Simulation summary

| crystal | symmetry | system | method | result |
|---|---|---|---|---|
| CuAl4MnSe8 | R3m, #160 | - | PBEsol+DMFT | maximum PM-phase persistent d-shell moment 4.057 Bohr magnetons; maximum instantaneous local moment of a d shell 4.161 Bohr magnetons |
| Zr4VB3N2 | R-3m | on the lattice of Zr4VC3N2 | PBEsol+DMFT | maximum PM-phase persistent d-shell moment 0.036 Bohr magnetons; maximum instantaneous local moment of a d shell 1.649 Bohr magnetons; m*/m_band 1.040 |